DFT results

Cs2HfCl6 in Fm-3m was studied in DFT-PBE, where its mass per unit volume equals 3.51 g cm⁻³, its energy relative to competing phases equals -100 meV per atom and its energy of cohesion equals 3.90 eV/atom. Experiment gives Cs2HfCl6 (Fm-3m) a density of 3.9 g/cm³ (single crystal).